Relaxed structures from a DFT study of CHCHO adsorbed on Rh(100)

They can include metastable forms and reference structures, such as a clean host or a free molecule. Learned potentials proposed many of the starting structures, and made any amorphous part.

A slab (C2H2ORh80), relaxed in rev-vdW-DF2 with the first 48 atoms held:
85
Lattice="10.7803 0 0 0 10.7803 0 0 0 22.5" pbc="T T F"
Rh 0 0 6
Rh 2.695 0 6
Rh 5.39 0 6
Rh 8.085 0 6
Rh 0 2.695 6
Rh 2.695 2.695 6
Rh 5.39 2.695 6
Rh 8.085 2.695 6
Rh 0 5.39 6
Rh 2.695 5.39 6
Rh 5.39 5.39 6
Rh 8.085 5.39 6
Rh 0 8.085 6
Rh 2.695 8.085 6
Rh 5.39 8.085 6
Rh 8.085 8.085 6
Rh 1.347 1.347 7.906
Rh 4.043 1.347 7.906
Rh 6.738 1.347 7.906
Rh 9.433 1.347 7.906
Rh 1.347 4.043 7.906
Rh 4.043 4.043 7.906
Rh 6.738 4.043 7.906
Rh 9.433 4.043 7.906
Rh 1.347 6.738 7.906
Rh 4.043 6.738 7.906
Rh 6.738 6.738 7.906
Rh 9.433 6.738 7.906
Rh 1.347 9.433 7.906
Rh 4.043 9.433 7.906
Rh 6.738 9.433 7.906
Rh 9.433 9.433 7.906
Rh 0 0 9.811
Rh 2.695 0 9.811
Rh 5.39 0 9.811
Rh 8.085 0 9.811
Rh 0 2.695 9.811
Rh 2.695 2.695 9.811
Rh 5.39 2.695 9.811
Rh 8.085 2.695 9.811
Rh 0 5.39 9.811
Rh 2.695 5.39 9.811
Rh 5.39 5.39 9.811
Rh 8.085 5.39 9.811
Rh 0 8.085 9.811
Rh 2.695 8.085 9.811
Rh 5.39 8.085 9.811
Rh 8.085 8.085 9.811
Rh 1.353 1.345 11.735
Rh 4.053 1.328 11.743
Rh 6.741 1.352 11.735
Rh 9.44 1.353 11.72
Rh 1.348 4.042 11.725
Rh 4.038 4.039 11.723
Rh 6.737 4.041 11.726
Rh 9.438 4.049 11.722
Rh 1.342 6.736 11.725
Rh 4.047 6.748 11.737
Rh 6.735 6.733 11.738
Rh 9.414 6.756 11.747
Rh 1.345 9.438 11.731
Rh 4.048 9.426 11.741
Rh 6.738 9.431 11.749
Rh 9.426 9.433 11.735
Rh 5.386 2.708 13.546
Rh 8.097 2.709 13.542
Rh 5.383 5.366 13.543
Rh 8.089 5.378 13.548
Rh 2.689 0.001 13.559
Rh 8.116 0.028 13.623
Rh 10.773 0.009 13.554
Rh 0.003 2.699 13.552
Rh 2.697 2.696 13.553
Rh 0 5.389 13.553
Rh 2.691 5.386 13.552
Rh 0.009 8.085 13.552
Rh 2.661 8.081 13.551
Rh 5.291 8.052 13.618
Rh 8.142 8.081 13.618
Rh 5.366 0.01 13.669
O 6.672 8.293 15.17
C 6.847 10.719 15.172
C 6.252 9.5 15.569
H 6.767 0.782 15.872
H 5.534 9.458 16.401

A slab (C2H2ORh80), relaxed in rev-vdW-DF2 with the first 48 atoms held:
85
Lattice="10.7803 0 0 0 10.7803 0 0 0 22.5" pbc="T T F"
Rh 0 0 6
Rh 2.695 0 6
Rh 5.39 0 6
Rh 8.085 0 6
Rh 0 2.695 6
Rh 2.695 2.695 6
Rh 5.39 2.695 6
Rh 8.085 2.695 6
Rh 0 5.39 6
Rh 2.695 5.39 6
Rh 5.39 5.39 6
Rh 8.085 5.39 6
Rh 0 8.085 6
Rh 2.695 8.085 6
Rh 5.39 8.085 6
Rh 8.085 8.085 6
Rh 1.347 1.347 7.906
Rh 4.043 1.347 7.906
Rh 6.738 1.347 7.906
Rh 9.433 1.347 7.906
Rh 1.347 4.043 7.906
Rh 4.043 4.043 7.906
Rh 6.738 4.043 7.906
Rh 9.433 4.043 7.906
Rh 1.347 6.738 7.906
Rh 4.043 6.738 7.906
Rh 6.738 6.738 7.906
Rh 9.433 6.738 7.906
Rh 1.347 9.433 7.906
Rh 4.043 9.433 7.906
Rh 6.738 9.433 7.906
Rh 9.433 9.433 7.906
Rh 0 0 9.811
Rh 2.695 0 9.811
Rh 5.39 0 9.811
Rh 8.085 0 9.811
Rh 0 2.695 9.811
Rh 2.695 2.695 9.811
Rh 5.39 2.695 9.811
Rh 8.085 2.695 9.811
Rh 0 5.39 9.811
Rh 2.695 5.39 9.811
Rh 5.39 5.39 9.811
Rh 8.085 5.39 9.811
Rh 0 8.085 9.811
Rh 2.695 8.085 9.811
Rh 5.39 8.085 9.811
Rh 8.085 8.085 9.811
Rh 1.343 1.349 11.736
Rh 4.044 1.345 11.726
Rh 6.738 1.346 11.723
Rh 9.437 1.346 11.734
Rh 6.737 4.04 11.725
Rh 9.432 4.036 11.72
Rh 4.03 4.052 11.744
Rh 1.362 6.742 11.743
Rh 4.05 6.73 11.742
Rh 6.743 6.738 11.729
Rh 9.439 6.74 11.732
Rh 1.34 9.429 11.732
Rh 4.032 9.418 11.731
Rh 6.736 9.435 11.724
Rh 9.427 9.44 11.72
Rh 1.353 4.055 11.754
Rh 2.695 0.007 13.545
Rh 5.42 5.386 13.549
Rh 8.089 5.385 13.544
Rh 5.409 8.091 13.547
Rh 8.086 8.091 13.548
Rh 2.696 2.665 13.55
Rh 5.397 2.688 13.551
Rh 8.086 2.697 13.551
Rh 10.771 2.702 13.555
Rh 10.772 5.406 13.632
Rh 0 8.076 13.649
Rh 2.73 8.162 13.618
Rh 5.393 10.778 13.553
Rh 8.085 10.778 13.552
Rh 10.771 10.765 13.555
Rh 2.742 5.315 13.675
C 0.528 6.737 15.081
C 1.987 6.679 15.27
H 2.538 7.705 15.453
O 2.635 5.645 15.714
H 10.672 6.686 15.982
